First-principles data

Cs3H2(SH) (Pmm2) was studied in r2SCAN+rVV10, where its formation energy from the elements equals -0.56 eV per atom.
KLaPdO3 (C2/m, #12) was studied in r²SCAN, where its formation energy from the elements equals -2.18 eV per atom.
Within r2SCAN+rVV10, MoIn5Se2 (P-3m1, #164) is found to have a formation energy from the elements of -0.27 eV per atom.
Within PBEsol, LaAgNb4O12 (P2, #3) is found to have a formation energy from the elements of -2.65 eV per atom.
SrHgSbH (P3m1, #156) was studied in r²SCAN, where its formation energy from the elements equals -0.56 eV per atom.
Within r2SCAN+rVV10, LiSc (Pm-3m, #221) is found to have a formation energy from the elements of 0.25 eV per atom.
Within r²SCAN, HfBe2 (P6/mmm) is found to have a formation energy from the elements of -0.20 eV per atom.
ordered ZnI1.5Cl0.5 (P2221, #17) was studied in r2SCAN+rVV10, where its formation energy from the elements equals -0.85 eV per atom.
MoIn10S2 (P3m1) was studied in r2SCAN+rVV10, where its formation energy from the elements equals -0.21 eV per atom.
ScTaO3F2 (Cc) was studied in r²SCAN, where its formation energy from the elements equals -3.60 eV per atom.
Within r²SCAN, Ac2Ge2O7 (Cmc21, #36) is found to have a formation energy from the elements of -2.73 eV per atom.
AgSb2Se3I (P21/m) was studied in r²SCAN, where its formation energy from the elements equals -0.27 eV per atom.
Within r²SCAN, Rb2SbSiF9 (R3m, #160) is found to have a formation energy from the elements of -3.09 eV per atom.
AlPS4 (P222, #16) was studied in rev-vdW-DF2, where its formation energy from the elements equals -0.58 eV per atom.
LiAuIn4 (P4/nbm, #125) was studied in r²SCAN, where its formation energy from the elements equals -0.25 eV per atom.
β-GaS (P63/mmc) was studied in r²SCAN, where its formation energy from the elements equals -0.78 eV per atom. Measurements on GaS (P63/mmc) find a formation enthalpy of -196 kJ/mol.
nadorite (PbSbO2Cl) was studied in HSE06, where its formation energy from the elements equals -1.28 eV per atom.
Within r²SCAN, Th3OsGa2Al3 (P-62m, #189) is found to have a formation energy from the elements of -0.64 eV per atom.
Within r²SCAN, ordered RuIn0.5Ga1.5 (C2, #5) is found to have a formation energy from the elements of -0.27 eV per atom.
Ac3Pt (P-3m1) was studied in PBEsol, where its formation energy from the elements equals -0.49 eV per atom.
Within r2SCAN+rVV10, Pb5Te3I4 (P-1, #2) is found to have a formation energy from the elements of -0.56 eV per atom.
Within r²SCAN, MgCl2 (Pnma, #62) is found to have a formation energy from the elements of -2.15 eV per atom. When MgCl2 (chloromagnesite, R-3m) is measured, the formation enthalpy is -153.28 kcal/mol.
Within r²SCAN, TlAgZrTe3 (Cmc21, #36) is found to have a formation energy from the elements of -0.66 eV per atom.
LiCu2As (Fm-3m, #225) was studied in PBEsol, where its formation energy from the elements equals -0.18 eV per atom.